{"formula": "GeSi2O6", "sg": "No. 21", "case": "biaxially strained by +2% in the (100) plane", "xc": "DFT-PBEsol", "remark": "doubtful", "shortest Ge–X distance (X in the first shell) [Å]": 1.756, "largest Ge–ligand distance in the first coordination shell [Å]": 1.756}